[RPBE] TbIrPb (P-62m), (11-21) surface: H adsorption energy (RPBE) = -0.521 eV, adsorption energy of CO calculated with the RPBE functional = -1.83 eV, H adsorption energy minus CO adsorption energy (RPBE) = 1.31 eV
[RPBE] Dy3Sb2Se (#71) (remark: +0.48 eV on another face): H adsorption energy (RPBE) = 0.16 eV
[RPBE] Ba2Pt10H (#35), (010) slab: H adsorption energy (RPBE) = -0.74 eV, O adsorption energy (RPBE) = -0.04 eV, RPBE adsorption energy of H relative to that of O = -0.70 eV
[RPBE] ScPtGe (#62), (101) slab: H adsorption energy (RPBE) = -0.27 eV, S adsorption energy (RPBE) = -1.69 eV, RPBE adsorption energy of H relative to that of S = 1.43 eV
[RPBE] K2Pd2Ge (#166), (0001) slab: H adsorption energy (RPBE) = -0.09 eV
[RPBE] Sr2Co4GaSi3 (P4mm), (001) surface: H adsorption energy (RPBE) = -0.19 eV
[RPBE] YHfN2 (#166), (10-14) slab: H adsorption energy (RPBE) = -0.126 eV
[RPBE] Sr2Cu3O5 (#65), (010) slab, slab: large: H adsorption energy (RPBE) = -1.84 eV
[RPBE] AgHg2InS4 (#8), (20-1) slab (remark: relaxed again to a volume 10% larger than its try's): H adsorption energy (RPBE) = 0.46 eV
[RPBE] kotulskite (palladium monotelluride) (#194), (10-10) slab: H adsorption energy (RPBE) = 0.25 eV, adsorption energy of CO calculated with the RPBE functional = -0.353 eV, H adsorption energy minus CO adsorption energy (RPBE) = 0.60 eV
[RPBE] Mn5Si (#12), (010) slab, slab: large (remark: relaxed again to a b axis 12% shorter than its try's): H adsorption energy (RPBE) = -0.32 eV, N adsorption energy (RPBE) = -1.81 eV, RPBE adsorption energy of H relative to that of N = 1.484 eV
[RPBE] Cu2CdGeTe3Se (#8), (010) slab: H adsorption energy (RPBE) = 0.54 eV
[RPBE] Tb5Se4 (#166), (10-110) slab: H adsorption energy (RPBE) = -0.67 eV, S adsorption energy (RPBE) = -4.14 eV, RPBE adsorption energy of H relative to that of S = 3.47 eV
[RPBE] B2 ScZn (#221), (110) slab: H adsorption energy (RPBE) = -0.74 eV, S adsorption energy (RPBE) = -2.71 eV, RPBE adsorption energy of H relative to that of S = 1.96 eV
[RPBE] Ba2Rh2In (#15), (11-1) slab (remark: relaxed again to a volume 8% larger than its try's): H adsorption energy (RPBE) = -0.66 eV, adsorption energy of OH calculated with the RPBE functional = -1.37 eV, H adsorption energy minus OH adsorption energy (RPBE) = 0.71 eV
[RPBE] Ir2ZrSi (#63), (100) slab, slab: large: H adsorption energy (RPBE) = -0.61 eV, adsorption energy of OH calculated with the RPBE functional = -1.434 eV, H adsorption energy minus OH adsorption energy (RPBE) = 0.82 eV